[r2SCAN meta-GGA] TiAl3-type VPt3, tin replacing vanadium (Sn_V), 1 in 9 (remark: doubtful: two programs disagree under PBEsol): total spin magnetic moment of the cell = 7.623 μ_B
[DFT (PBEsol)] Na2FeSe2 in Ibam, neutral Se vacancy, 30-atom cell (remark: not the ground state): total spin magnetic moment of the cell = 22 μ_B, highest spin moment of any atom = 3.165 μ_B
[optPBE-vdW] lithium manganese(III) oxide in Fddd, orthorhombic, silver replacing lithium (Ag_Li), 1 in 8: total spin magnetic moment of the cell = 0.001 μ_B, highest spin moment of any atom = 3.476 μ_B
[r²SCAN+D4] Ga5Al3P5As3 in P1, triclinic, neutral gallium vacancy defect (Vac_Ga) (site 3 of 5), 32-atom cell (remark: doubtful: the moment doesn't fit the electron count, so bands are partly filled on this k-mesh): total spin magnetic moment of the cell = 0.565 μ_B, highest spin moment of any atom = 0.090 μ_B
[HSEsol] Ti4AlN3 in P63/mmc, hexagonal, calcium replacing titanium (Ca_Ti) (3-fold site), 3.12% Ca (remark: doubtful): total spin magnetic moment of the cell = 0.500 μ_B, highest spin moment of any atom = 0.073 μ_B
[DFT (PBEsol)] sodium manganese silicate in Pc, monoclinic, neutral sodium vacancy defect (Vac_Na) (site 2 of 2), 32-atom cell: total spin magnetic moment of the cell = 19 μ_B, highest spin moment of any atom = 3.914 μ_B
[OFR2] Cs2MnBr6 in Fm-3m, cubic, indium replacing manganese (In_Mn), 1 in 4 (remark: doubtful: the moment doesn't fit the electron count, so bands are partly filled on this k-mesh): total spin magnetic moment of the cell = 9.684 μ_B, highest spin moment of any atom = 3.041 μ_B
[r2SCAN meta-GGA] Ba2TlNbO6 in R-3, rhombohedral, neutral barium vacancy defect (Vac_Ba), 40-atom cell: total spin magnetic moment of the cell = 2 μ_B, highest spin moment of any atom = 0.129 μ_B
[r²SCAN+D3(BJ)-ATM] YLu2ScO6 in R3, rhombohedral, neutral lutetium vacancy defect (Vac_Lu) (site 2 of 2), 30-atom cell: total spin magnetic moment of the cell = 3 μ_B, highest spin moment of any atom = 0.522 μ_B
[r2SCAN meta-GGA] CdAlSbTe in R3m, Bi substituting for Te, 1 in 7 (remark: doubtful): total spin magnetic moment of the cell = 0.500 μ_B, highest spin moment of any atom = 0.106 μ_B
[DFT (PBEsol)] InAl2P3 in R3, rhombohedral, neutral phosphorus vacancy defect (Vac_P) (site 4 of 4), 48-atom cell: total spin magnetic moment of the cell = 1 μ_B, highest spin moment of any atom = 0.067 μ_B
[DFT (PBEsol)] Na3NbS2Se2 in Fmm2, P substituting for Se, 1 in 8 (remark: doubtful: the moment doesn't fit the electron count, so bands are partly filled on this k-mesh): total spin magnetic moment of the cell = 0.847 μ_B, highest spin moment of any atom = 0.253 μ_B
[r2SCAN meta-GGA] Mn3Fe6PdNi2 in P4mm, Ge substituting for Ni (next to 8 Fe and 4 Mn), 1 in 8 (remark: doubtful): total spin magnetic moment of the cell = 118.3 μ_B
[HSE06 hybrid DFT] chalcopyrite copper aluminum ditelluride, tungsten replacing copper (W_Cu), 1 in 8: total spin magnetic moment of the cell = 1 μ_B, highest spin moment of any atom = 0.470 μ_B
[r2SCAN meta-GGA] Na2ThF6 in P321, neutral F vacancy (12-fold site), 27-atom cell: total spin magnetic moment of the cell = 1 μ_B, highest spin moment of any atom = 0.115 μ_B
[DFT (PBEsol)] K2FeO6I in Fm-3m, cubic, neutral oxygen vacancy defect (Vac_O), 40-atom cell (remark: not the ground state; doubtful: the moment doesn't fit the electron count, so bands are partly filled on this k-mesh): total spin magnetic moment of the cell = 18.89 μ_B, highest spin moment of any atom = 3.725 μ_B